Calculated properties

| crystal | functional | remark | activation energy from the adsorbed reactant [eV] |
|---|---|---|---|
| the reaction CHCCHCHCHC* → CCHCHCHC* + CH* on Cu(111) | rev-vdW-DF2 | this method missed its lab check | 1.79 |